Ga3Al2As3Sb2 (space group Cm, monoclinic), substitutional Se on the As site (next to 1 Al and 3 Ga), 1-in-9 replacement by PBEsol (remark: doubtful) -> substitution energy 0.31 eV
Ga2Al2As3Sb (space group Cmm2), Si substituting for As (site 1 of 2), 1 in 12 by HSE06 (remark: doubtful: it includes the strain energy of another functional's geometry) -> substitution energy 2.10 eV
Y-Au-Ag compound Y2AuAg3 (space group P4mm, tetragonal), substitutional Ca on the Y site (next to 6 Ag and 4 Au), 1-in-8 replacement by HSE06 -> substitution energy 0.66 eV
rhombohedral KNbO3 (space group R3m), Se substituting for O, 1 in 21 by r2SCAN -> substitution energy 4.85 eV
Ga6PSb5 (space group Pmm2), Cd substituting for Ga (site 3 of 4), 1 in 24 by PBEsol (remark: doubtful) -> substitution energy 0.59 eV
Co2PtCu5 (space group Cmmm), Ru substituting for Co (next to 2 Co and 10 Cu), 1 in 8 by PET-OMat-S (machine-learned potential) -> substitution energy 0.51 eV
monoclinic Cu2SiS3 (space group Cc), B substituting for Si, 1 in 6 by r2SCAN+SOC (remark: doubtful: it includes the strain energy of another functional's geometry) -> substitution energy 0.85 eV
gallium arsenide, substitutional Ta on the Ga site, 1-in-16 replacement by PBEsol -> substitution energy 2.58 eV
La6In2NO (space group Fm-3m), Zn substituting for In, 1 in 8 by PET-MAD-S 1.6 (machine-learned potential) -> substitution energy 1.50 eV
stannite copper cadmium tin selenide (space group I-42m, tetragonal), substitutional Pb on the Cu site, 1-in-8 replacement by PBEsol -> substitution energy 0.92 eV
Ag2CdGeS4 (space group Pna21, orthorhombic), substitutional Sn on the Ge site, 1-in-4 replacement by SG4 (remark: doubtful: it includes the strain energy of another functional's geometry) -> substitution energy 0.03 eV
TiCoGe (titanium cobalt germanide) (space group Pnma, orthorhombic), substitutional Si on the Ge site, 1-in-8 replacement by r2SCAN -> substitution energy -0.61 eV
In5GaP6 (indium gallium phosphide) (space group P1, triclinic), substitutional S on the P site (site 2 of 3), 1-in-18 replacement by r2SCAN (remark: doubtful) -> substitution energy 0.33 eV
Ga3Al3PSb5 (space group Pmm2, orthorhombic), substitutional Te on the Sb site (site 4 of 5), 1-in-10 replacement by HSE06 (remark: doubtful: it includes the strain energy of another functional's geometry) -> substitution energy 0.57 eV
Al4P3As (space group P-4m2), Sn substituting for Al (next to 4 P), 1 in 16 by PBEsol (remark: doubtful) -> substitution energy 1.78 eV
kesterite-type CZTS, substitutional Be on the Zn site, 1-in-4 replacement by r2SCAN (remark: doubtful) -> substitution energy -0.30 eV